DFT results

the reaction Co(iPr-amd)2* → Co(iPr-amd)* + iPr-amd* on Co/Si-terminated CoSi(100) precovered with 1.9 N(CH3)2 per nm² (1.56 nm² cell, iPr-amd: N,N'-diisopropylacetamidinate) was studied in r2SCAN+rVV10//rev-vdW-DF2 (remark: the same calculation in rev-vdW-DF2 missed its lab check on clean surfaces' barriers; the barrier may be far too high, as the path may not begin at the reactant's lowest pose; the surface itself rearranges; the energy of spin polarization is rev-vdW-DF2's; the layer rearranges into a higher form than its reference, and a lower one may exist; the clean surface was searched harder than the layer; only an estimate, as no saddle converged; the slab's lower magnetic state isn't used; may be off by tenths of an eV, from the treatment of spin; may be bound too weakly, as this method favours another spin; the clean surface's value is doubtful; it binds differently on the clean surface), where its energy of the transition state less that on the clean surface, both relative to the gas equals 3.97 eV.

MoH2Cp2 adsorbed on Mo(110) was studied in optB88-vdW//rev-vdW-DF2 (remark: the same calculation in rev-vdW-DF2 missed its lab check on binding energies; an adsorbate's ring lies on the surface, and has nearly left its metal; some starts fell apart, so it may be short-lived), where its harmonic free energy of adsorption at 10 Pa (200 °C) equals -3.21 eV, its harmonic free energy of adsorption at 10 Pa (300 °C) equals -2.93 eV and its harmonic free energy of adsorption at 10 Pa (400 °C) equals -2.65 eV.

GaN, layered hexagonal, buckling suppressed by constraint, cation-site dopants Li (12.5%) and P (12.5%) (fully relaxed, single Ga36Li6P6N48 SQS) was studied in GGA-PBEsol (remark: not checked against measurements), where its energy relative to the wurtzite phase equals 333.8 meV per formula unit.

C on O's site next to Y on Al's site in alpha-Al2O3 (space group R-3c) (charge +1, spin 1/2, about C1 symmetry, nucleus: C with 1 O at 1.54 Å, 3 Al at 1.98 to 2.10 Å and 1 Y at 2.49 Å, part of the defect and with the most spin) was studied in HSE06 hybrid DFT (remark: a lower, rearranged state exists), where its isotropic ¹³C hyperfine coupling a equals 73.3 MHz, its axial ¹³C hyperfine coupling b (A∥ = a + 2b) equals 71.1 MHz, its net spin on the atom (in its Voronoi cell) equals 0.700 electrons, its net s spin on the atom (in its PAW sphere) equals 0.024 electrons and its net p spin on the atom (in its PAW sphere) equals 0.381 electrons.